Computed values

## V_O near the SiO2/Si3N4 interface, distance to interface 2 = 4.1 Å, in a-SiO2, Si coordination number 2
hybrid DFT (HSE06) results
remark: one site in one model
integrated spin density in charge state 0: 0.00 μB
shortest Si-Si distance across the vacancy in charge state 0: 2.74 Å

## C dangling bond (backed by three Si, a C adatom over a second-layer C) with N in place of the C near the interface of SiO2 on the polar faces of 4H-SiC, 0.4 Å inside the amorphous SiO2 layer from interface 1, which it forms with the Si face ((0001)) of 4H-SiC
hybrid DFT (HSE06) results
remark: one site in one model
integrated spin density in charge state +1: 1 μB
d(N–Si), shortest bond of the N atom, q = +1: 1.811 Å
IAO atomic charge of N for the defect in charge state +1: -0.75 e
highest Hirshfeld atomic spin density, on N, q = +1: 0.71 μB

## Cl_S substitutional impurity in free-standing monolayer GeS with a puckered honeycomb lattice
hybrid DFT (HSE06) results
remark: the same atoms are lower as another defect; such sites, shapes and spins missed their lab check
net spin polarization N_↑ − N_↓ in the -1 charge state: 0.0 μB
shortest Cl–Ge interatomic distance at charge -1: 2.27 Å
Bader charge of Cl for the defect in charge state -1: -0.65 e

## single H atom on pristine freestanding graphene, at the maximum of the minimum-energy path through the sheet
rev-vdW-DF2 on r²SCAN+rVV10 geometries results
remark: the spin state depends on the k-mesh
M_tot (spin): 0.00 μB

## V_N–Sb_B pair in isolated 1L h-BN
hybrid DFT (HSE06) results
remark: such sites, shapes and spins missed their lab check
net spin polarization N_↑ − N_↓ in the -1 charge state: 0.0 μB
shortest Sb–B interatomic distance at charge -1: 2.23 Å
Bader charge of Sb for the defect in charge state -1: 0.92 e

## scandium atom replacing tungsten in a free-standing 2H-WSe2 monolayer
hybrid DFT (HSE06) results
remark: the spin is unsure; such sites, shapes and spins missed their lab check
net spin polarization N_↑ − N_↓ in the 0 charge state: 3 μB
net spin polarization N_↑ − N_↓ in the -1 charge state: 2 μB

## a Si dangling bond (backed by three O) with added H near the interface of SiO2 on Si(110), 4.3 Å into the amorphous SiO2 from interface 2
hybrid DFT (HSE06) results
remark: one site in one model
integrated spin density in charge state 0: 0.00 μB

## interstitial H near the interface of Si3N4 on the polar faces of GaN, 5.4 Å into the GaN from interface 2, the N face, (000-1), of GaN against Si3N4, bonded to 1 Ga + 1 N at charge +1, bonded to 3 Ga at charge -1
hybrid DFT (HSE06) results
remark: one site in one model
integrated spin density in charge state +1: 0.00 μB
d(H–N), shortest bond of the H atom, q = +1: 1.007 Å
IAO atomic charge of H for the defect in charge state +1: 0.24 e

## lone Se adatom on free-standing phosphorene-like (puckered) monolayer GeSe
hybrid DFT (HSE06) results
remark: such sites, shapes and spins missed their lab check
net spin polarization N_↑ − N_↓ in the +2 charge state: 0.0 μB
net spin polarization N_↑ − N_↓ in the +1 charge state: 1 μB
net spin polarization N_↑ − N_↓ in the 0 charge state: 0.0 μB
net spin polarization N_↑ − N_↓ in the -1 charge state: 1 μB
net spin polarization N_↑ − N_↓ in the -2 charge state: 0.0 μB

## oxygen vacancy with incorporated nitrogen near the interface between amorphous Al2O3 and the amorphous InGa3Zn2O8 beneath it, 0.8 Å into the a-InGa3Zn2O8 from interface 2
hybrid DFT (HSE06) results
remark: one site in one model
integrated spin density in charge state +4: 1 μB
d(N–O), shortest bond of the N atom, q = +4: 1.136 Å
IAO atomic charge of N for the defect in charge state +4: 0.18 e
highest Hirshfeld atomic spin density, on N, q = +4: 0.47 μB

## bromine atom replacing tellurium in a free-standing 2H-MoTe2 monolayer
hybrid DFT (HSE06) results
remark: such sites, shapes and spins missed their lab check
net spin polarization N_↑ − N_↓ in the +1 charge state: 0.0 μB
shortest Br–Mo interatomic distance at charge +1: 2.58 Å
Bader charge of Br for the defect in charge state +1: -0.49 e
shortest Br–Mo interatomic distance at charge 0: 2.59 Å
Bader charge of Br for the defect in charge state 0: -0.51 e
shortest Br–Mo interatomic distance at charge -1: 2.65 Å

## a Si vacancy near the interface of SiO2 on Si0.75Ge0.25(001) strained to Si, 4.8 Å into the Si0.75Ge0.25 from interface 2, at a site bonded to 1 Ge + 3 Si
hybrid DFT (HSE06) results
remark: one site in one model
integrated spin density in charge state 0: 0.00 μB
shortest distance between neighbouring atoms across the vacancy, Si-Ge, charge state 0: 2.75 Å